Formula; Symmetry; System; Functional; Remark; Result
CH3CNHCH2(a) → CH3CNHCH(a) + H(a) on CoSi2(110)-Co/Si; -; -; harmonic transition-state theory on optB88-vdW//rev-vdW-DF2; the same calculation in rev-vdW-DF2 missed its lab check on barriers; "lg(k_fwd/s⁻¹) at 200 °C 7.0; lg(k_fwd/s⁻¹) at 300 °C 8.2; lg(k_fwd/s⁻¹) at 400 °C 9.0; log10(k_rev/s⁻¹) at 300 °C, per site at unit coverages 9.2"
amorphous Ga-Zn oxide (Ga:Zn = 1:1); -; O atom (bonded to 1 Ga and 2 Zn at 1.84 to 1.88 Å), defect-free, quenched sample 3; r2SCAN with semicore states; "such values missed their lab check; a learned potential made the glass"; ¹⁷O C_Q 4.95 MHz
corundum (alumina); -; C substituting for O (C_O), M_tot = 1 μ_B at q = -1, M_tot = 0 μ_B at q = -2, metastable state at q = -2; r2SCAN meta-GGA; such energies were too low in their lab check; "Eem for electron capture at q = -1 (vertical, if radiative) 0.98 eV; E_abs for electron photoemission to the conduction band from q = -2 (vertical) 3.58 eV; Eem for hole capture at q = -2 (vertical, if radiative) 3.57 eV; vertical excitation energy from the VBM to the defect level, initial charge state -1 6.18 eV"
third transition state in the aqueous oxidation of the In-P bond of In(OH)2(H2O)-PH2 (a cluster model of InP) by H2O2 with H3O⁺; -; "3 further explicit waters, etchant at 1 mol/L, its parts already together, multistep oxidation; at this point: In-O forms and In-P breaks"; ωB97M-V/SMD//B3LYP-D4; -; "Wiberg bond index of the In–P bond to the leaving group 0.28; charge of the central In in Knizia's intrinsic atomic orbital scheme 1.50 e; IAO partial charge of the leaving phosphorus atom 0.63 e; WBI of the forming In–O bond 0.20"
shorted capacitor of wurtzite Al0.67Sc0.33N (0001) on Mo(110) and under Ru(0001); -; 8 cation planes thick, ordered alloy with zigzag chains of the rarer cation, bcc Mo and hcp Ru strained to fit the film, abrupt single-domain model, polarized toward the top interface; PBEsol on r2SCAN+rVV10 geometries; the same calculation in HSE06 missed its lab check; "electron Schottky barrier height with polarization pointing away from the interface 0.84 eV; n-type Schottky barrier with polarisation pointing towards the interface 1.34 eV; depth of the valence-band maximum below the electrode Fermi level (P away from the interface) 2.03 eV; φBp at the interface where P points from the film into the electrode 1.53 eV"
Si2N2O; Cmc21; B on Si's site next to P on Si's site, charge 0, C1 symmetry, local vibrational mode: the 2nd highest of 2, mostly of atoms other than the defect's P and B, in a phonon gap; HSE06 at r2SCAN's lattice; its lab check passed, but had no case like this; harmonic frequency 876 cm⁻¹
ScF3(100) at its fivefold site; -; ligand transfer F* + Hacac → acac* + HF, which hands acac to a top Sc atom (originally bonded to 5 F), 1.62 nm² cell; HSE06-D3(BJ)//r2SCAN+rVV10; not checked against measurements; "energy of the lowest-energy bound state located relative to the separated reactants -2.18 eV; ΔE (most strongly bound state found → separated products) 1.26 eV"
hydroxylated monoclinic ZrO2(-111) surface (4.5 bridging OH/nm²); -; "surface Zr atom (bonded to 7 O, and to O of the adsorbate; 1.7 Å below the adsorbate-free surface's top heavy atom) beside intact adsorbed Si(nPr)(OMe)3, adsorbate coverage of 0.75 per nm²"; r2SCAN on r2SCAN+rVV10 geometries; a bond of the surface opens; "ground-state Bader charge of Zr 2.65 e; Bader charge on core-ionised Zr, counting the hole's positive charge 2.69 e"
(101)-oriented alpha-cristobalite SiO2 with 4.9 Q3 Si-OH surface sites per nm²; -; band of the C-H stretch of CH bonded to two C and O (2 modes per cell) at the reacting site after the step O-SiMe3* + [AlMe2(OiPr)]2 → O-Al2Me3(OiPr)2* + SiMe4 (earlier: SiMe3(NMe2) binds at O-H and loses NMe2 as HNMe2), slab model with a cell area of 1.6 nm²; rev-vdW-DF2; "not checked against measurements; the product may have lower forms"; integrated IR absorption intensity per cell, polarised along the surface normal 7.0 km/mol
fluorine incorporated in place of oxygen in an amorphous Ga-Zn-O network (Ga-to-Zn ratio of 5 to 1); -; O site, first coordination shell in the undefected structure: 3 Ga at 1.83, 1.84, 1.92 Å; HSE06 (relaxed in HSE06); "a learned potential made the glass; not checked against measurements; one site in one model; includes a lasting rearrangement of the glass"; Fermi level, counted upwards from the conduction band minimum, at which the ion takes two electrons and parts into a neutral O vacancy and a distant ion (charge +1) -0.70 eV
Pd in place of one Mo atom 4.6 Å below the Si-terminated hexagonal MoSi2(10-11) surface; -; -; rev-vdW-DF2; this method missed its lab check on pure metals; Pd_Mo defect formation energy with chemical potentials from solid Pd and solid Mo 1.34 eV
rutile tin dioxide; -; Cr substituting for Sn (Cr_Sn), charge +2, S = 1, approximately C2v symmetry; DD-PBE0 on HSE06 geometries; -; "total spin population on the Cr atoms 1.18 electrons; total spin population on the O atoms 0.80 electrons; total spin population on the Sn atoms 0.02 electrons"
ordered GeSe0.25S0.75; P-1, triclinic; Rh substituting for Ge (Rh_Ge), ordered alloy, Wyckoff 2i, site coordination 2 S + 1 Se, d_avg = 2.48 Å; HSE06 hybrid DFT; a lower state may be missing; "maximum stable charge state, q_max 1 e; lowest stable charge state -3 e"
ZnTe:Li (F-43m, N_Li = 2.8×10²⁰ cm⁻³, 1.56% of Zn sites); -; without spin-orbit coupling, r2SCAN+rVV10 cell size and shape kept as before doping, periodically spaced neutral dopants; TASK on r2SCAN geometries; the same calculation in HSE06 missed its lab check; "BM shift (undoped host, RBA, same hole density p) 0.199 eV; hole optical mass from rigid-band filling of the pure host to the same carrier concentration 0.507 mₑ; unscreened ħω_p (undoped host, rigid bands, same hole concentration) 0.869 eV"
initially bare MgO(100), then modified (O replaced by 2 Cl: 0.7 per nm²); -; recoil ejection of Mg from the surface, kick along the outward normal to the Mg atom, which has 4 Mg-O and 1 Mg-Cl bonds to the surface and lies 2.45 Å below the highest atom, 1.41 nm² cell at 0 K, one trajectory after a recoil of 12.66 eV; r2SCAN molecular dynamics; -; "site-projected magnetic moment of the Mg (atomic spheres) at 5.43 fs 0.00 μB; site-projected magnetic moment of the Mg (atomic spheres) at 11.16 fs 0.00 μB; site-projected magnetic moment of the Mg (atomic spheres) at 16.38 fs 0.00 μB; site-projected magnetic moment of the Mg (atomic spheres) at 23.49 fs 0.00 μB; site-projected magnetic moment of the Mg (atomic spheres) at 32.1 fs 0.13 μB; site-projected magnetic moment of the Mg (atomic spheres) at 40.68 fs 0.20 μB"
layered hexagonal Al0.75Sc0.25N co-doped with 4.17 cat% Mg and 4.17 cat% Zr, held flat; -; zero external stress, random alloy modelled by one Al32Sc12Zr2Mg2N48 SQS; r2SCAN+rVV10; -; "effective CN of Al 4.5; average bond length of Al 1.971 Å; effective CN of Zr 4.8; average bond length of Zr 2.091 Å; effective CN of Sc 4.9; average bond length of Sc 2.110 Å"
Pca2₁ Hf0.5Zr0.5O2 with Sc on 9.38% and P on 9.38% of the cation sites; -; zero external stress, random alloy modelled by one Hf13Zr13Sc3P3O64 SQS; r2SCAN+rVV10; not checked against measurements; orientationally averaged ε∞ 4.66
3C-SiC; F-43m; Ge migration by the vacancy mechanism, path: the lowest for long-range travel, on Si's site, paired with a vacancy of Si, charge -1; r2SCAN meta-GGA; "a change of spin could lower the barrier; a rival form or path lies close; not checked against measurements"; "lowest principal value of the migration dipole tensor, P_saddle − ⟨P_ground⟩ with the ground state averaged over its orientations (positive when it dilates the lattice) -10.4 eV; ΔP2 (ΔP1 ≤ ΔP2 ≤ ΔP3), principal values of the saddle-point elastic dipole minus the orientation-averaged ground-state dipole, positive = expansive 1.3 eV; largest eigenvalue of ΔPij = Pij(saddle) − ⟨Pij(ground state)⟩ averaged over orientations (positive for lattice expansion) 8.6 eV"
Ge–H bond oxidation in Ge(GeH3)(OH)2-H (germanium cluster model) by aqueous H2O2; -; concerted oxidation pathway, an alternative to the lowest one located, 3 additional explicit waters, etchant concentration 1 mol/L; ωB97M-V/SMD//B3LYP-D4; "this method missed its lab check; probably too high, as this functional overestimates saddles with a long O-O bond; ωB97M-V's barriers for Ge and SiGe are far above those from measured etch rates"; Gibbs free energy barrier at 25 °C (largest rise from the reactants or any preceding minimum) 161.9 kJ mol⁻¹
an O vacancy near the interface of amorphous HfO2 on amorphous Al2O3; -; 3.0 Å into the amorphous HfO2 from interface 1, at a site bonded to 3 Hf; HISS; "one site in one model; shallow levels aren't counted; a lower structure may be missing"; "preferred charge state for a Fermi level at the valence band top of amorphous HfO2 2 e; stable charge q with the Fermi energy at the amorphous HfO2 conduction-band edge 0.00 e"
gas-phase abstraction Ru(Me-amd)2(CO)2 + CH3 → Ru(CH3NC(CH3)NCH2)(Me-amd)(CO)2 + CH4; -; Me-amd: N,N'-dimethylacetamidinate; r2SCAN-D4//ωB97X-D3(BJ); the same calculation in ωB97M-V missed its lab check on activation energies; Δ‡H at 298 K (doublet PES, referenced to separated reactants) 10.4 kJ mol⁻¹
clean Cu2O(111); -; "Cl atom (in C3H7Cl2Si; bonded to Si) of reacted Si(nPr)Cl3 (split into C3H7Cl2Si (on Cu and O) and Cl (on Cu)), adsorbate coverage of 0.81 per nm²"; r2SCAN+rVV10; "another termination may be more stable; the surface is metastable, as it has a lower form; includes a rearrangement of the slab; other products may be lower"; "interatomic distance between bonded Cl and Si atoms 2.03 Å; height along the surface normal, measured from the adsorbate-free slab's topmost heavy atom 2.2 Å"
adsorbate-free W (110) facet; -; "surface W atom (bonded to H and 10 W; level with the adsorbate-free surface's top heavy atom; one of 3 alike) beside reacted SiH2 (split into Si (on W) and 2 × H (on W)), adsorbate coverage of 0.88 per nm²"; r2SCAN ΔSCF on r2SCAN+rVV10 geometries; "its lab check passed, but had no case like this; other products may be lower"; "BE(W 4f7/2) relative to the Fermi edge with single-line experimental calibration 31.18 eV; binding energy offset of the tungsten 4f7/2 photoemission peak from the substrate's own peak -0.21 eV; initial-state term of ΔEB(W 4f7/2) relative to the substrate line -0.08 eV; core-hole screening contribution to the W 4f7/2 BE shift relative to the substrate signal -0.13 eV"
gas-phase protolysis Ru(CH3)Cp(CO)2 + HI → Ru(CH3)I(CO)2 + CpH; -; -; ωB97M-V//ωB97X-D3(BJ); this method missed its lab check on transition metals' reaction enthalpies; "ΔHr(T = 298 K) 108.2 kJ mol⁻¹; Gibbs free energy change for the reaction at 100 °C and 1 bar 88.4 kJ mol⁻¹; Gibbs free energy change for the reaction at 200 °C and 1 bar 83.4 kJ mol⁻¹; Gibbs free energy change for the reaction at 300 °C and 1 bar 78.5 kJ mol⁻¹; Gibbs free energy change for the reaction at 400 °C and 1 bar 73.9 kJ mol⁻¹"